DFT results

DFT (r2SCAN) gives Zr2(PO4)2(SO4) (space group Cc) an average electron effective mass of 8.00 m₀.
r2SCAN+rVV10 gives InOF (space group Pmmn) an average electron effective mass of 0.30 m₀.
r2SCAN+rVV10 gives monoclinic C14H9ClN2O2 (space group P21, No. 4) an average electron effective mass of 14.00 m₀.
r2SCAN+rVV10 predicts that monoclinic Ag(O2)F2 (space group C2/m, No. 12) has an average electron effective mass of 3.90 m₀.
r2SCAN+rVV10 predicts that monoclinic Tl2TiCl4F2 (space group C2/m, No. 12) has an average electron effective mass of 2.70 m₀.
DFT (r2SCAN) predicts that Ba2Mg12Si7 (space group P-3) has an average electron effective mass of 0.52 m₀.
DFT (r2SCAN) gives Tl3(CO3)F (space group P63/m) an average electron effective mass of 0.85 m₀.
r2SCAN+rVV10 gives monoclinic PbPaCl6 (space group C2/m, No. 12) an average electron effective mass of 1.80 m₀.
r2SCAN+rVV10 predicts that trigonal PbCm2Br2 (space group P-3m1, No. 164) has an average electron effective mass of 0.40 m₀.
r2SCAN+rVV10 predicts that monoclinic Cs2Tl3Br5 (space group C2/m, No. 12) has an average electron effective mass of 1.00 m₀.
r2SCAN+rVV10 predicts that trigonal Y2Sc4Te9 (space group P-3c1, No. 165) has an average electron effective mass of 1.70 m₀.
DFT (r2SCAN) predicts that rhombohedral Mg2In3VS8 (space group R-3m, No. 166) has an average electron effective mass of 5.80 m₀.